DFT results

formula, case, functional, remark, A_iso(¹³⁹La) [MHz], anisotropic HF constant b of ¹³⁹La (defined by A∥ = a + 2b) [MHz]
A-La2O3, "O_i-O_i complex, charge -1, spin 1/2, about C1 symmetry, nucleus: La with 8 O at 2.34 to 2.87 Å, 2.71 Å from the atom with the most spin", r2SCAN on HSE06 geometries, this charge is never the stable one; the isotropic part lacks core polarization, -18.1, 2.07